BaFe2O4 [P6322]
functional: r²SCAN+U
heat of formation: -2.1 eV atom⁻¹

U(C2O4)2·2H2O [C2/c]
functional: r²SCAN+rVV10
heat of formation: -1.5 eV atom⁻¹